Compound	Symmetry	System	Method	Remark	Result
SnGe3	R3m	point defect Sb_Ge (next to 4 Ge), under +0.5% of biaxial strain in the (0001) plane ({111} on the underlying cubic axes), 1 in 21	DFT-PBEsol	-	lattice parameter a 4.191 Å; lattice parameter c 20.67 Å; average distance from the dopant site to its 4 nearest neighbors 2.696 Å; atomic volume change ΔΩ/Ω0 1.114 %
InAlSSe	P3m1	-	PBE+D3(BJ)	-	average volume per atom 25 Å^3/atom
MgNiO2	R-3m	neutral Mg vacancy, 28-atom cell, from the pure elements	DFT (LDA)	doubtful: it includes the strain energy of another functional's geometry	defect formation energy 4.6 eV
Al5PAs4	I-4m2	point defect Pb_Al (site 3 of 3), 1 in 25	PBE0	doubtful	total spin magnetic moment of the cell 1 μ_B